Crystal; Space group; Theory; V/N [Å^3/atom]
TlGaPAs; No. 25; DFT (PBE); 26.0